Q: What does r2SCAN give for TaP [I41md, no. 109]?
A: The formation energy from the elements is -1.03 eV atom⁻¹.

Q: What does r2SCAN+rVV10 give for Li2Br3O2(ClO2) [Cm, no. 8]?
A: The formation energy from the elements is -0.59 eV atom⁻¹.